Task: estimate the RPBE on rescaled rev-vdW-DF2 geometries result for F_Mo in MoSi₂(110) (tetragonal, Mo/Si termination, site depth 4.6 Å) (F does not stay on-site when relaxed) (remark: the same calculation in rev-vdW-DF2 missed its lab check on pure metals).
Answer: incorporation energy of F in place of Mo (F supplied by gaseous HF minus ½ H₂, displaced atom going to crystalline Mo) 4.78 eV

Task: estimate the rev-vdW-DF2 result for substitutional W at the Rh site 0.2 Å below the Al/Rh-terminated RhAl(110) surface (remark: this method missed its lab check on pure metals).
Answer: W_Rh defect formation energy with chemical potentials from solid W and solid Rh 3.55 eV and seg. energy (ref. like site at depth 4.3 Å, negative favors this site) 0.08 eV